First-principles data

* InIrBa [P2_1/c]: DFT-r2SCAN field gradient Vzz (Ir) 24.2 ×10²¹ V/m², field gradient's asymmetry (Ir) 0.61
* Ca2AuGa12 [P4/mmm], 197Au Mössbauer spectrum: DFT-r2SCAN quadrupole splitting (Au) -0.05 mm/s
* Y4GeO8 [Pnma], substitutional Sb on the Ge site: r²SCAN with HSE06 band edges transition level above valence band (+1/0) 2.24 eV, transition level below conduction band (+1/0) 2.76 eV
* GaNi3V2 [Cmmm]: r²SCAN+SOC orbital moments (spins along b, V) -0.001 μB, orbital moments (spins along c, V) -0.004 μB
* Ba2Hf3O8 [C2/m], V on Hf's site, site 4h at 0 0.26 0.5: r²SCAN with HSE06 band edges zero phonon line (hole capture at charge 0) 2.87 eV, relaxation energy (hole capture at charge 0) 1.27 eV, mean phonon energy (hole capture at charge 0) 66 meV, lower bound on the Huang Rhys factor (hole capture at charge 0) 19.1, classical barrier to nonradiative capture (hole capture at charge 0) 0.51 eV, emission peak if radiative (hole capture at charge 0) 1.60 eV
* CoRb2Te3O12 [R-3m]: DFT-r2SCAN electrons per atom (filled shells, Te 5p) 1.3, band centre from the valence band top (filled shells, Te 5p) -6.40 eV, electrons per atom (filled shells, O 2p) 5.0, band centre from the valence band top (filled shells, O 2p) -3.13 eV
* C6H8NNaO5 [Ima2]: r²SCAN+rVV10 shifted to the HSE06 gap Abbe number 5.2
* K2TeSe2 [Cmc2_1]: r²SCAN+rVV10 shifted to the HSE06 gap direct absorption at 589 nm 18 per μm
* Pb2OsO6H [Cm], 189Os Mössbauer spectroscopy: DFT-r2SCAN quadrupole coupling (Os) 19.76 mm/s, field gradient Vzz (Os) 27.7 ×10²¹ V/m², field gradient's asymmetry (Os) 0.95
* Ru2ZnSr3O9 [P2_1/c]: DFT-r2SCAN slowest magnon speed 17 km/s
* MgHgS2 [Pna21]: DFT-r2SCAN quadrupole coupling size (Hg) 9.67 MHz, highest NQR line (Hg) 5.49 MHz
* monolayer BiBrTe stacked on monolayer MoSi2N4: r²SCAN+rVV10 with HSE06 band edges (remark: this method failed a lab check: barrier for holes) hole barrier from the lower sheet into the upper -0.162 eV